Computed values

HSE06 run on SnGe5SeTe5 (space group P1), Sb substituting for Sn, 1 in 4 (remark: doubtful: it includes the strain energy of another functional's geometry) finished: energy of substitution = 1.31 eV
HSEsol run on AgAlSe2 (space group P42/m), (101) slab, 4.3 Å film (remark: doubtful: it includes the strain energy of another functional's geometry) finished: surface energy = 0.37 J/m²
HSE06 run on NaAuSe2 (space group P21/c), neutral Au vacancy, 32-atom cell, from the pure elements (remark: doubtful: it includes the strain energy of another functional's geometry) finished: defect formation enthalpy ΔH_f = 1.92 eV
Hartree-Fock run on CdHgC4N4S4 (space group P1), neutral vacant N site (VN), 28-atom cell finished: net spin magnetization integrated over the cell = 1 μ_B, highest spin magnetic moment among all atomic sites = 0.537 μ_B
revTPSS run on LiAlSe2 (space group Pna21), (010) slab, 16.5 Å film finished: CBM depth below vacuum = 3.05 eV
r2SCAN run on CuAl2-type Ta2Ni, Bi substitutional on Ta (BiTa), 1 in 16 finished: N(E) within ~0.4 eV of E_F = 0.813 states/eV per atom
PBEsol run on SrPd2Sb2, slab model of the (100) surface, about 14 Å thick finished: work function = 4.08 eV
r2SCAN run on CuZn2P2O8 (space group P-1), neutral vacant O site (VO) (site 3 of 4), 26-atom cell, from the pure elements (remark: doubtful) finished: defect formation enthalpy ΔH_f = 4.85 eV
r2SCAN run on V3Ru5 (space group Pbam), (100) slab, 5.2 Å film finished: surface energy = 3.14 J/m²
PBEsol run on YSc2Te4, slab model of the (001) surface, about 13 Å thick (on the ordered crystal's own axes), with Se for the outermost Te finished: mean NN distance = 2.710 angstrom, z_max − z_min of the atomic positions = 11.77 angstrom, d_NN between a substituted site and the rest of the film = 2.424 angstrom
r2SCAN run on Mg2SiSe4 (space group Fd-3m) finished: formation enthalpy = -0.94 eV atom⁻¹
HSE06 run on CoSn, (10-10) film, about 10 Å thick, with Si for the outermost Sn finished: N(E) within ~0.2 eV of E_F = 0.277 states/eV per atom, spin polarization near E_F = 22.07 %, highest spin magnetic moment among all atomic sites = 1.405 μ_B
SOGGA run on Nb6MnAl (space group Pm-3), Co substitutional on Mn (CoMn), 1 in 4 finished: energy of substitution = -0.14 eV
LDA run on Ca2PbBr6 (space group C2/m), 2D sheet, 2 layers finished: CBM depth below vacuum = 4.01 eV
r2SCAN run on Pd3AgCu2 (space group P-3m1), (10-10) slab, 7.1 Å film finished: surface energy = 1.64 J/m²
PBEsol run on YVGe (space group P4/nmm) finished: bulk elastic modulus = 104 GPa